formula; symmetry; system; functional; remark; result
P21/c ZrO2 with 25% of the cations replaced by Ti; -; stress-free, Zr24Ti8O64 SQS supercell, one configuration; r2SCAN; not checked against measurements; E − E_Pca2_1 -55.1 meV per formula unit
monoclinic InGaZnO4; P2/m, no. 10; (N_O + N_O) complex, Ga and Zn ordered in rows, charge +2, C1 symmetry, atom: one of the defect's two N, with 1 N, 1 Zn and 1 In as neighbours; r2SCAN; the ground state's spin is unsure; "largest eigenvalue of the on-site force-constant matrix (all other atoms held fixed) 47.8 eV/Å²; on-site force constant along the intermediate principal axis (all other atoms fixed) 13.2 eV/Å²; self-force constant along the softest principal axis with the rest of the lattice frozen 3.49 eV/Å²"
rutile TiO2 with 1 Sn for Ti in 16 formula units; -; stress-free, space group Fmmm, the ideal rutile cell's axes a ≤ b; PBEsol on r²SCAN+rVV10 geometries; not checked against measurements; "site-averaged aa component of the O Born effective charge tensor -3.05 e; average O Born charge Z* parallel to b -3.05 e; average c-axis Born charge of oxygen -3.69 e"
amorphous SiO2 with 4.1 OH groups/nm²; -; "N atom (in a molecule with no bond to the surface; bonded to 2 C and Zr; accepting an H bond from O; one of 4 alike) of intact adsorbed Zr(NEtMe)4, coverage = 0.69/nm2"; PBEsol ΔSCF on r²SCAN+rVV10 geometries; "not checked against measurements; one small patch, and a learned potential made the glass; the surface is metastable, as it has a lower form; at best metastable, as a reacted form is lower"; N 1s binding energy shift relative to N bonded to 2 C and Zr in gas-phase TEMAZ 0.72 eV